DFT results

At the HSE level, CuSb2F8 (C2/m, no. 12) shows a theoretical smallest direct gap of 3.59 eV and a theoretical fundamental gap including spin–orbit effects of 3.54 eV.